Computed values

We ran linear response in r2SCAN on AlB2-type YB2 (space group P6/mmm) and found that its r2SCAN electron-phonon coupling strength is 0.41.

When HoBeSi (space group P-6m2) is calculated with linear response in r2SCAN, the r2SCAN electron-phonon coupling strength is 0.32.